1. TiSi<sub>2</sub> (titanium disilicide) [Fddd], brittle cleavage parallel to the (010) crystallographic plane, structure type C54, axis convention c > a > b: DFT (r2SCAN) (remark: this method missed its lab check; leaves out plastic flow and lattice trapping) minimum Griffith mode-I fracture toughness over crack-front directions 1.15 MPa m^0.5, Griffith fracture toughness K_Ic (max. over crack front orientations) 1.17 MPa m^0.5